Task: estimate the HSE06 result for monoclinic Cd₆S₂TeSe₃ in Cm (remark: doubtful: it includes the strain energy of another functional's geometry).
Answer: enthalpy of mixing ΔH_mix from the P3m1 end members Cd₃STe₂ and Cd₃SSe₂ 5.690 meV per atom

Task: estimate the PBEsol+D3 result for monoclinic Cd₆S₂Te₃Se in Cm (remark: doubtful: it includes the strain energy of another functional's geometry).
Answer: enthalpy of mixing ΔH_mix from the P3m1 end members Cd₃STe₂ and Cd₃SSe₂ 4.943 meV per atom